{"compound": "Pd5Ni4", "space_group": "I4/mmm", "system": "double counting: fixed, bands: r2scan, kelvin: 600", "method": "r2SCAN+DMFT at 600 K with a fixed double counting", "remark": "with mostly assumed scattering", "electronic contribution to the thermal conductivity of the paramagnetic phase at 600 K (DMFT) [W m-1 K-1]": 57.0}
{"compound": "Fe4VTiSi2", "space_group": "R-3m", "system": "double counting: fixed, bands: r2scan, kelvin: 600", "method": "r2SCAN+DMFT at 600 K with a fixed double counting", "remark": "with mostly assumed scattering", "electronic contribution to the thermal conductivity of the paramagnetic phase at 600 K (DMFT) [W m-1 K-1]": 5.2}
{"compound": "CoFeGe4", "space_group": "Cmmm", "method": "r2SCAN+DMFT at 600 K with a fixed double counting", "remark": "with mostly assumed scattering", "electronic contribution to the thermal conductivity of the paramagnetic phase at 600 K (DMFT) [W m-1 K-1]": 8.2}
{"compound": "Mo2IrO6", "space_group": "P4_2/mnm", "system": "double counting: following, bands: r2scan, kelvin: 600", "method": "r2SCAN+DMFT at 600 K", "remark": "with mostly assumed scattering", "electronic contribution to the thermal conductivity of the paramagnetic phase at 600 K (DMFT) [W m-1 K-1]": 8.6}
{"compound": "Fe7Ti6", "space_group": "I4/mmm", "system": "double counting: fixed, bands: r2scan, kelvin: 600", "method": "r2SCAN+DMFT at 600 K with a fixed double counting", "remark": "with mostly assumed scattering", "electronic contribution to the thermal conductivity of the paramagnetic phase at 600 K (DMFT) [W m-1 K-1]": 13.9}
{"compound": "Co2Ni3As2", "space_group": "Ibam", "method": "r2SCAN+DMFT at 600 K with a fixed double counting", "remark": "with mostly assumed scattering", "electronic contribution to the thermal conductivity of the paramagnetic phase at 600 K (DMFT) [W m-1 K-1]": 20.0}
{"compound": "YCo2Ge", "space_group": "Pnma", "system": "double counting: fixed, bands: r2scan, kelvin: 600", "method": "r2SCAN+DMFT at 600 K with a fixed double counting", "remark": "with mostly assumed scattering", "electronic contribution to the thermal conductivity of the paramagnetic phase at 600 K (DMFT) [W m-1 K-1]": 13.7}